Computed values

a-InGaZnO4 obtained at a quenching rate of 270 K ps⁻¹, Ga atom (neighbours O at 1.81, 1.84 and 1.94 Å; H at 1.54 Å; nearest metal In at 2.94 Å; 1.54 Å from the defect) at an O vacancy holding one H (charge -1; as H on metal; the missing O was bonded to 2 In and 1 Ga; nearest metals In at 1.8 Å, Ga at 2.1 Å, In at 2.4 Å, In at 3.5 Å and Ga at 3.5 Å) / DFT (r2SCAN) (remark: such values missed their lab check; a learned potential made the glass; it may ionize in a larger cell; metals trap two of the electrons, and in HSE06 such forms are almost never as stable as charge +1) / C_Q(⁷¹Ga) 33.9 MHz / asymmetry parameter η of the electric field gradient tensor 0.81